hydroxylated α-cristobalite SiO<sub>2</sub>(101) (single silanols, 4.9 OH/nm²), Mn atom (in C5H5Mn; bonded to 5 C, and to 2 O of the surface) of the adsorbed product of the step O-H* + MnCp2 → O-Mn(C5H5)* + CpH, adsorbed at an areal density of 0.61/nm²; HSE06 ΔSCF on r2SCAN+rVV10 geometries (remark: not checked against measurements; the product may have lower forms; less sure, as electrons probably drifted into a level that the hole pulls down; about the mean of a spin-split line; less sure for a transition metal in a compound); core-level Mn 2p3/2 binding-energy shift (relative to Mn bonded to 8 C in gaseous Mn(MeCp)(CO)3): 0.52 eV